crystal	system	theory	mean atomic charge of Zr from Bader analysis [e]	mean atomic charge of O from Bader analysis [e]
antipolar Pbca phase of ZrO2	clamped to the polar phase's (111) plane at 0% biaxial strain, in its own lowest orientation	r2SCAN+rVV10	2.69	-1.35
ferroelectric orthorhombic (Pca2_1) ZrO2 with 3.12% uncompensated oxygen vacancies (per O site)	(111) film at -2% biaxial strain, Zr32O62 cell	r2SCAN+rVV10	2.61	-1.35